Computed values

According to PBEsol, hexagonal TaNb2N3 [P-6m2] (biaxial ε_∥ = +2.25%, (0001) plane) has an out-of-plane strain normal to (0001) of -0.768 %. According to PBE, hexagonal HfWN2 [P-6] (biaxial ε_∥ = +0.8%, (0001) plane) has an out-of-plane strain normal to (0001) of -0.393 %. At the PBE+D3(BJ) level, rhombohedral Bi2Sb2SeTe5 [R3m] (biaxial ε_∥ = -2.25%, (0001) plane) shows an out-of-plane strain normal to (0001) of 2.469 %. At the PBE+D3(BJ) level, ε-indium monoselenide (biaxial ε_∥ = +1%, (0001) plane) shows an out-of-plane strain normal to (0001) of -0.767 %. At the rev-vdW-DF2 level, trigonal TiMoS3Se [P3m1] (biaxial ε_∥ = +1.5%, (0001) plane) shows an out-of-plane strain normal to (0001) of -0.624 %. At the LDA level, rhombohedral In3GaSbP3 [R3m] (biaxial ε_∥ = -1%, (0001) plane) shows an out-of-plane strain normal to (0001) of 0.661 %. According to PBE, rhombohedral IrCo3Si4 [R3] (biaxial ε_∥ = -1%, (0001) plane) has an out-of-plane strain normal to (0001) of 0.820 %. According to PBEsol, trigonal Ge3N4 (germanium nitride) [P31c] (biaxial ε_∥ = -2.4%, (0001) plane) has an out-of-plane strain normal to (0001) of 1.677 %. According to LDA, Au3AgIn [P3m1] (-2% biaxial strain in the (0001) plane) has an out-of-plane strain normal to (0001) of 2.773 %. At the rev-vdW-DF2 level, rhombohedral WMoS3Se [R3m] (biaxial ε_∥ = -1.5%, (0001) plane) shows an out-of-plane strain normal to (0001) of 0.924 %. At the PBEsol level, rhombohedral Zr3TiN4 [R-3m] (biaxial ε_∥ = -3%, (0001) plane) shows an out-of-plane strain normal to (0001) of 2.515 %. According to PBEsol, Ba2Cu2PSb [P-6m2] (+1% biaxial strain in the (0001) plane) has an out-of-plane strain normal to (0001) of -0.956 %. According to PBE+D3(BJ), 1T-platinum diselenide [P-3m1] (biaxial ε_∥ = +0.8%, (0001) plane) has an out-of-plane strain normal to (0001) of -1.097 %. According to PBE, trigonal Ge5Si3 [P3m1] (biaxial ε_∥ = +1%, (0001) plane) has an out-of-plane strain normal to (0001) of -0.284 %. According to PBEsol, hexagonal In2GaAlO6 [P-6m2] (biaxial ε_∥ = -0.5%, (0001) plane) has an out-of-plane strain normal to (0001) of 0.453 %. At the PBEsol level, rhombohedral GaAlO3 [R3c] (biaxial ε_∥ = +1.2%, (0001) plane) shows an out-of-plane strain normal to (0001) of -0.741 %.